crystal; symmetry; case; theory; remark; result
WC-type MoN; P-6m2; Zn substituting for Mo, 3.7% Zn; HSE; -; mean density of states in a window of roughly ±0.4 eV centred on EF 0.421 states/eV per atom
Na2InGaS4; I-4; -; GGA-PBEsol; -; "relative permittivity εr (electronic contribution, averaged over directions) 4.670; n_avg (long-wavelength limit, mean over directions) 2.161; optical birefringence (extraordinary minus ordinary) 0.014"
Rb2CdZn2O4; C2/m; neutral O interstitial, 36-atom simulation cell, with respect to the elemental phases; r²SCAN; -; formation energy 0.64 eV
LaPdHg (10-10); P-62m; slab thickness = 13.4 Å; HSE; doubtful: it includes the strain energy of another functional's geometry; surface formation energy 1.08 J/m2
NiAu4Cu2; I4/mmm; neutral Ni vacancy, 28-atom cell, from the pure elements; HSE; doubtful: it includes the strain energy of another functional's geometry; formation energy 0.35 eV
Ni6InGaN; F-43m; -; RPA@r2SCAN; -; mixing energy relative to Ni6In2N and Ni6Ga2N in the Fm-3m structure 12.71 meV/atom
ordered Cd0.2Zn0.8O; I-4m2; Bi incorporated on the Cd sublattice, 1/5 substitution; HSE; -; "calculated widest DOS gap near the Fermi level EF 2.016 eV; calculated highest occupied to lowest unoccupied eigenvalue gap 0.000 eV"
Ba2GaBi5; I4mm; Al incorporated on the Ga sublattice, 1/4 substitution; GGA-PBEsol; -; "lattice parameter a 6.984 Å; unit cell dimension c 10.53 Å; mean dopant-site bond length (CN = 4) 2.989 Å; relative change in volume per atom 0.417 %"